With r2SCAN, we obtain for Sn3MgCaO8 (P63mc) a formation energy per atom of -2.20 eV/atom.